When the recoil ejection of Si(CH3)3 from the surface of amorphous SiO₂ bearing 2.1 trimethylsiloxy (OSiMe3) groups and 2.1 OH groups per nm² (kick along the outward normal to the group Si(CH3)3 as a whole, which has 1 Si-O bond to the surface and whose Si lies 2.09 Å below the highest atom, 1.45 nm² cell at 0 K, one trajectory after a recoil of 11.59 eV) is calculated with r2SCAN molecular dynamics (remark: a learned potential made the glass), the E_k of Si(CH₃)₃ normal to the surface (t = 104.8 fs) is 1.36 eV and the E_k of Si(CH₃)₃ normal to the surface (t = 133.3 fs) is 1.11 eV.